compound & space group & system & functional & remark & result \\
\hline
the 180° domain wall on (100) in polar orthorhombic (Pca21) HfO2 & - & with the tetragonal pattern reversed and the polar layers in register, at +1% biaxial strain across the polar axis & HSE06 on r2SCAN+rVV10 geometries & not checked against measurements & areal energy density of the domain wall 364.6 mJ/m²; barrier per unit wall area for the whole wall to advance one step, oxygen through the cation plane 23.3 mJ/m² \\
bare α-Al$_2$O$_3$ (0001) substrate & - & surface Al atom (bonded to 3 O, and to Cl of the adsorbate; 0.5 Å above the adsorbate-free surface's top heavy atom) beside the adsorbed product of the step HfCl4 → HfCl3* + Cl*, surface coverage 0.73 nm⁻² & r2SCAN ΔSCF on r2SCAN+rVV10 geometries & its lab check passed, but had no case like this; the product may have lower forms & Al 2p3/2 relative binding energy (substrate line set to zero) -0.89 eV; initial-state term of ΔE$_B$(Al 2p3/2) relative to the substrate line -1.19 eV; final-state relaxation term in BE(Al 2p3/2) − BE(substrate Al 2p3/2) 0.30 eV \\
bare NiO(100) & - & etch step *Ni + *OH + HBr(g) → *Ni-Br + H2O(g) (HBr turning OH into H2O; once the site has reacted with 1 HBr), 1.38 nm² cell & HSE06-D3(BJ)//r2SCAN+rVV10 & not checked against measurements; no Hubbard U & reactant adsorption energy before reaction (negative means binding) -0.70 eV; ΔE$_r$ from isolated reactants to desorbed products -0.26 eV; ΔE from separated reactants to adsorbed products, prior to desorption -0.07 eV \\
vapor-phase elimination of atomic H from Sn(O)H to give SnO & - & - & PBE0-D3(BJ)//ωB97X-D3(BJ) & not checked against measurements & BDE(0 K) 0.88 eV \\
gas-phase ion-pair formation e⁻ + GaCpCl2 → GaCpCl⁺ + Cl⁻ + e⁻ & - & - & r2SCAN-D4//ωB97X-D3(BJ) & not checked against measurements & thermochemical onset at 0 K 7.19 eV \\
loss of one O atom from adsorbed OBO to the Ir(211) surface, leaving BO* and O* & - & - & r2SCAN+rVV10//rev-vdW-DF2 & the same calculation in rev-vdW-DF2 missed its lab check; the barrier may be too low, as DFT didn't follow the whole path & activation energy from the adsorbed reactant 1.06 eV \\
unsupported (001) nanosheet comprising 4 cationic layers of t-Hf$_{0.5}$Zr$_{0.5}$O$_2$ (P42/nmc) & - & indices defined for lattice constants 3.6, 3.6, 5.2 Å, hafnium and zirconium occupying alternate planes, double-sided adsorption with 2 H$_2$O per side in a 26 Å² cell & r2SCAN+rVV10 & not checked against measurements; it may have no barrier to the lower form; sensitive to the arrangement of H; only metastable & average Bader charge on the cations of cation plane 1, counting from the surface of higher vacuum energy 2.71 e; average Bader charge on the cations of cation plane 2, counting from the surface of higher vacuum energy 2.67 e; average Bader charge on the cations of cation plane 3, counting from the surface of higher vacuum energy 2.68 e; average Bader charge on the cations of cation plane 4, counting from the surface of higher vacuum energy 2.68 e \\
Si & #227 & PKA on the Si sublattice, PKA coordinated by 4 Si, 144-atom supercell, 0 K, recoil direction [-1 0.03 0.54], 40° from the direction to a bonded neighbor, impact parameter 1.1 Å with the Si atom 3.7 Å ahead, single trajectory, PKA energy 24.8 eV & r2SCAN molecular dynamics & - & potential energy relative to the perfect crystal at 36.75 fs 12.07 eV; potential energy relative to the perfect crystal at 55.16 fs 14.18 eV; potential energy relative to the perfect crystal at 83.64 fs 20.06 eV \\
SiO2 on Si0.75Ge0.25(001) strained to Si & - & O atom (bonded to 2 Si at 1.62 to 1.67 Å with an angle of 129°; 5.1 Å from the defect's centre; 0.8 Å into the amorphous SiO2 from the interface) at interstitial H (charge -1; 0.7 Å into the amorphous SiO2 from the interface) in a stack & DFT-HSE06 & one small model of the interface; the alloy is an ordered stand-in & ground-state IAO charge of O -0.90 e \\
anatase TiO2 with 1 Nd for Ti and 1 F for O in 8 formula units & - & lowest arrangement found, stress-free, space group Cm, the ideal anatase cell's axes a ≤ b, single domain at 0 K and fixed strain & DFT (LDA) & the same calculation in r2SCAN+rVV10 missed its lab check; a very soft mode makes the permittivity uncertain along one axis; functionals disagree over twofold along one direction; the cell is polar, so this may be a frozen ferroelectric's response & mean static dielectric constant ε$_0$ 45.5; static relative permittivity along the a axis 31.8; static dielectric constant along b 80.5; static permittivity parallel to the c axis 24.4 \\
Mo((CH3)3CNH2)(NH) adsorbed on Mo/N-terminated β-Mo2N(001) & - & - & RPBE//rev-vdW-DF2 & the same calculation in rev-vdW-DF2 missed its lab check & ΔE$_f$ [Mo(s), CH$_4$(g), NH$_3$(g), H$_2$(g) reference] 3.97 eV \\
cubic BAs & F-43m & vacancy of B next to interstitial H, in its lowest form at each charge & HSEsol & not checked against measurements & lowest diagonal component of the elastic dipole tensor in its principal axes, for charge state -2 and a Fermi level at the valence band edge (positive if it swells the crystal) 0.2 eV; intermediate principal component of the defect elastic dipole in charge state -2, Fermi energy at the valence-band maximum, positive for a defect that expands the host 2.6 eV; P$_{max}$(q = -2, E$_F$ = E$_{VBM}$), largest eigenvalue of the elastic dipole tensor (positive = expansion) 2.6 eV \\
low-density a-InGaZnO$_4$ (ρ = 5.53 g/cm³) & - & In atom (neighbours O at 2.07, 2.09, 2.22, 2.32, 2.35 and 2.39 Å; nearest metal Ga at 2.91 Å; 3.73 Å from the defect) at interstitial H (charge 0; as H on metal; nearest metals Zn at 1.8 Å, Zn at 1.8 Å, Zn at 3.4 Å, Zn at 3.4 Å and Ga at 3.5 Å) & DFT-r2SCAN & a learned potential made the glass; this form is never the stable one in HSE06 & local s spin magnetization inside the PAW sphere -0.001 electrons; p component of the local spin magnetization in the PAW sphere -0.001 electrons; net spin of d character in the atom's projector augmented-wave sphere 0.000 electrons \\
β-Si$_3$N$_4$ (0001) with surface densities of 6.0 nm⁻² for NH$_2$ and 6.0 nm⁻² for NH & - & surface N atom (bonded to H and Si, and to Zr of the adsorbate; accepting an H bond from N, donating an H bond to N; 0.1 Å above the adsorbate-free surface's top heavy atom) beside the adsorbed product of the step N-H* + ZrCp(NMe2)3 → N-Zr(C5H5)(NMe2)2* + HNMe2, surface coverage 0.67 nm⁻² & r2SCAN+rVV10 & the product may have lower forms & N–H bond length 1.03 Å; N–Si bond length 1.72 Å; substrate–adsorbate bond distance d(N–Zr) 2.11 Å; H···A hydrogen-bond length (accepted from N) 2.37 Å; H···N distance of the donated hydrogen bond 1.99 Å \\
gas-phase protolysis InCp + HCOOH → In(HCOO) + CpH & - & - & transition-state theory with Eckart tunneling on CCSD(T)//ωB97X-D3(BJ) & the same calculation in ωB97M-V missed its lab check on rates; its basis overbinds saddles with such heavy atoms, so the barrier is probably too low & base-10 logarithm of the limiting high-pressure rate constant k$_∞$ in cm³ molecule⁻¹ s⁻¹ at 100 °C -21.3; base-10 logarithm of the limiting high-pressure rate constant k$_∞$ in cm³ molecule⁻¹ s⁻¹ at 200 °C -19.9; base-10 logarithm of the limiting high-pressure rate constant k$_∞$ in cm³ molecule⁻¹ s⁻¹ at 300 °C -18.8; base-10 logarithm of the limiting high-pressure rate constant k$_∞$ in cm³ molecule⁻¹ s⁻¹ at 400 °C -18.0 \\
amorphous multicomponent oxide with In, Ga and Zn cations in a mole ratio of 5:1:3 & - & hydroxyl's O at an O vacancy holding two H (charge +2) & HSE06 ΔSCF on r2SCAN geometries & a learned potential made the glass; some sites include a lasting rearrangement of the glass & 1σ scatter in ΔE$_B$(O 1s) over 4 sites 0.32 eV \\